Simulation summary

- 8-formula-unit anatase TiO₂ supercell with 1 Si substituted for Ti, (101) film at +2% biaxial strain, space group Cm, the ideal anatase cell's axes, single domain at 0 K and fixed strain: DFT (PBEsol) (remark: the same calculation in r2SCAN+rVV10 missed its lab check) permittivity between fields of ±1 MV/cm (normal to the film) 37.0, polarization induced by 1 MV/cm (normal to the film, in the stiffer sense) 3.18 μC/cm², energy density stored at 1 MV/cm (normal to the film, in the stiffer sense) 1.58 J/cm³
- anatase TiO2, (001) film at +3% biaxial strain, space group P41212, the ideal anatase cell's axes a ≤ b, single domain at 0 K and fixed strain: r2SCAN+rVV10 with PBEsol's Born charges and ε∞ (remark: this method missed its lab check) permittivity between fields of ±1 MV/cm (normal to the film) 39.3, polarization induced by 1 MV/cm (normal to the film) 3.39 μC/cm², energy density stored at 1 MV/cm (normal to the film) 1.69 J/cm³
- rutile TiO2 with 2 N for O and 1 O vacancy in 8 formula units, lowest arrangement found, stress-free, space group Imm2, the ideal rutile cell's axes a ≤ b, single domain at 0 K and fixed strain: DFT (PBEsol) (remark: the same calculation in r2SCAN+rVV10 missed its lab check; undoped rutile TiO2 comes out much too soft) permittivity between fields of ±1 MV/cm (along c) 101, polarization induced by 1 MV/cm (along c) 8.87 μC/cm², energy density stored at 1 MV/cm (along c) 4.33 J/cm³
- perovskite-phase GdScO₃, (001) film at +3% biaxial strain, space group Cc, pseudocubic axes a ≤ b, single domain at 0 K and fixed strain: DFT-LDA (remark: not checked against measurements) permittivity between fields of ±1 MV/cm (normal to the film) 17.8, polarization induced by 1 MV/cm (normal to the film) 1.49 μC/cm², energy density stored at 1 MV/cm (normal to the film) 0.74 J/cm³
- rutile-structured TiO₂ with 4 aluminum substituted for titanium and 2 missing oxygen atoms per 8 formula units, lowest-energy ordering found, stress-free lattice, symmetry P1, ideal rutile axes chosen so that a ≤ b, single domain, mechanically clamped response at 0 K: DFT (PBEsol) (remark: the same calculation in r2SCAN+rVV10 missed its lab check; the rutile cell is probably only metastable; undoped rutile TiO2 comes out much too soft) permittivity between fields of ±1 MV/cm (along b) 27.5, polarization induced by 1 MV/cm (along b, in the stiffer sense) 2.32 μC/cm², energy density stored at 1 MV/cm (along b, in the stiffer sense) 1.16 J/cm³, polarization induced by 1 MV/cm (along b, in the softer sense) 2.38 μC/cm², energy density stored at 1 MV/cm (along b, in the softer sense) 1.20 J/cm³
- Al/Ta co-substituted rutile TiO₂ (1 Al and 1 Ta per 8 f.u., each replacing one Ti), most stable configuration found, pseudomorphic (110) film on RuO₂, Cm symmetry, parent rutile axes a ≤ b, monodomain, 0 K, fixed strain: DFT-LDA (remark: the same calculation in r2SCAN+rVV10 missed its lab check; for one orientation of the dopants; seems to include a switch that may be irreversible; the cell is polar, so this may be a frozen ferroelectric's response; undoped rutile TiO2 comes out much too soft) permittivity between fields of ±1 MV/cm (normal to the film) 188, polarization induced by 1 MV/cm (normal to the film, in the stiffer sense) 9.75 μC/cm², energy density stored at 1 MV/cm (normal to the film, in the stiffer sense) 5.06 J/cm³
- 8-formula-unit perovskite SrTiO₃ cell containing 2 H in interstitial positions and 1 vacant Sr site, 0 K clamped monodomain response, lowest-energy atomic arrangement found, zero-stress geometry in Pm, axes apc ≤ bpc ≤ cpc: DFT-LDA (remark: the same calculation in r2SCAN+rVV10 missed its lab check; the cell is polar, so this may be a frozen ferroelectric's response; omits the quantum motion that keeps real SrTiO3 non-polar) permittivity between fields of ±1 MV/cm (along b) 90.9, polarization induced by 1 MV/cm (along b) 7.96 μC/cm², energy density stored at 1 MV/cm (along b) 3.57 J/cm³
- rutile TiO2 with 1 Sn for Ti in 8 formula units, (110) film clamped to the lattice of SnO2, space group Cm, the ideal rutile cell's axes a ≤ b, single domain at 0 K and fixed strain: DFT (PBEsol) (remark: the same calculation in r2SCAN+rVV10 missed its lab check; the cell is polar, so this may be a frozen ferroelectric's response; undoped rutile TiO2 comes out much too soft) permittivity between fields of ±1 MV/cm (normal to the film) 84.4, polarization induced by 1 MV/cm (normal to the film) 7.39 μC/cm², energy density stored at 1 MV/cm (normal to the film) 3.15 J/cm³
- rutile TiO2 with 2 Mg for Ti and 2 O vacancies in 8 formula units, lowest arrangement found, stress-free, space group P1, the ideal rutile cell's axes a ≤ b, single domain at 0 K and fixed strain: r2SCAN+rVV10 with PBEsol's Born charges and ε∞ (remark: this method missed its lab check; the rutile cell is probably only metastable; undoped rutile TiO2 comes out much too soft) permittivity between fields of ±1 MV/cm (along b) 25.6, polarization induced by 1 MV/cm (along b, in the stiffer sense) 2.16 μC/cm², energy density stored at 1 MV/cm (along b, in the stiffer sense) 1.07 J/cm³, polarization induced by 1 MV/cm (along b, in the softer sense) 2.19 μC/cm², energy density stored at 1 MV/cm (along b, in the softer sense) 1.10 J/cm³
- rutile TiO2 with 1 La for Ti and 1 Sb for Ti in 8 formula units, lowest arrangement found, stress-free, space group C2, the ideal rutile cell's axes a ≤ b, single domain at 0 K and fixed strain: DFT (PBEsol) (remark: the same calculation in r2SCAN+rVV10 missed its lab check; the rutile cell is partly reconstructed; functionals give different forms of the rutile cell; the cell is polar, so this may be a frozen ferroelectric's response; undoped rutile TiO2 comes out much too soft) permittivity between fields of ±1 MV/cm (along c) 50.3, polarization induced by 1 MV/cm (along c) 4.37 μC/cm², energy density stored at 1 MV/cm (along c) 2.15 J/cm³
- anatase TiO2 with 1 Ca for Ti and 2 F for O in 16 formula units, lowest arrangement found, stress-free, space group P-4m2, the ideal anatase cell's axes a ≤ b, single domain at 0 K and fixed strain: DFT (PBEsol) (remark: the same calculation in r2SCAN+rVV10 missed its lab check) permittivity between fields of ±1 MV/cm (along b) 51.8, polarization induced by 1 MV/cm (along b) 4.50 μC/cm², energy density stored at 1 MV/cm (along b) 2.23 J/cm³
- rutile TiO2 with 2 La for Ti and 1 Mo for Ti in 8 formula units, lowest arrangement found, stress-free, space group P1, the ideal rutile cell's axes a ≤ b, single domain at 0 K and fixed strain: DFT (PBEsol) (remark: the same calculation in r2SCAN+rVV10 missed its lab check; the rutile cell is partly reconstructed; the cell is polar, so this may be a frozen ferroelectric's response; undoped rutile TiO2 comes out much too soft) permittivity between fields of ±1 MV/cm (along b) 43.0, polarization induced by 1 MV/cm (along b, in the stiffer sense) 3.56 μC/cm², energy density stored at 1 MV/cm (along b, in the stiffer sense) 1.72 J/cm³, polarization induced by 1 MV/cm (along b, in the softer sense) 3.88 μC/cm², energy density stored at 1 MV/cm (along b, in the softer sense) 1.93 J/cm³
- RP-structured Sr₅Ti₄O₁₃, (001) film at -2% biaxial strain, space group Ccce, the ideal Ruddlesden-Popper cell's axes a ≤ b, single domain at 0 K and fixed strain: r2SCAN+rVV10 with PBEsol's Born charges and ε∞ (remark: this method missed its lab check) permittivity between fields of ±1 MV/cm (normal to the film) 71.2, polarization induced by 1 MV/cm (normal to the film) 6.22 μC/cm², energy density stored at 1 MV/cm (normal to the film) 3.07 J/cm³
- RP-structured Ba₂ZrO₄, stress-free, space group P42/ncm, the ideal Ruddlesden-Popper cell's axes a ≤ b, single domain at 0 K and fixed strain: DFT-LDA (remark: not checked against measurements; functionals give different space groups) permittivity between fields of ±1 MV/cm (along b) 46.9, polarization induced by 1 MV/cm (along b) 4.06 μC/cm², energy density stored at 1 MV/cm (along b) 2.02 J/cm³
- perovskite (SrTiO₃)_8 cell with Al occupying 1 and Ta occupying 1 of the Ti positions, 0 K clamped monodomain response, lowest-energy atomic arrangement found, zero-stress geometry in Pm, axes apc ≤ bpc ≤ cpc: DFT (PBEsol) (remark: the same calculation in r2SCAN+rVV10 missed its lab check; the cell is polar, so this may be a frozen ferroelectric's response; omits the quantum motion that keeps real SrTiO3 non-polar) permittivity between fields of ±1 MV/cm (along c) 157, polarization induced by 1 MV/cm (along c) 13.83 μC/cm², energy density stored at 1 MV/cm (along c) 4.67 J/cm³
- anatase TiO₂ with 4 Ti replaced by Ta and 1 Ti vacancy per 12 f.u., energetically most favorable arrangement found, stress-free cell (P1), referred to ideal anatase axes with a ≤ b, mechanically clamped single-domain response at 0 K: DFT (PBEsol) (remark: the same calculation in r2SCAN+rVV10 missed its lab check) permittivity between fields of ±1 MV/cm (along b) 59.0, polarization induced by 1 MV/cm (along b, in the stiffer sense) 4.92 μC/cm², energy density stored at 1 MV/cm (along b, in the stiffer sense) 2.39 J/cm³, polarization induced by 1 MV/cm (along b, in the softer sense) 5.36 μC/cm², energy density stored at 1 MV/cm (along b, in the softer sense) 2.68 J/cm³